Calculated properties

compound	case	method	remark	out-of-plane polar cation–anion displacement δz in cation plane 7 [Å]	out-of-plane polar cation–anion displacement δz in cation plane 8 [Å]
a shorted capacitor of wurtzite Al0.67Sc0.33N (0001) between Mo(110) electrodes	8 cation planes thick, ordered alloy with zigzag chains of the rarer cation, bcc Mo strained to fit the film, abrupt single-domain model, polarized from bottom to top, with one N vacancy in the layer of cation plane 6 from the bottom, one per 83 Å², neutral cell, planes counted from the interface that the polarization points away from	r²SCAN+rVV10	not checked against measurements	0.56	0.59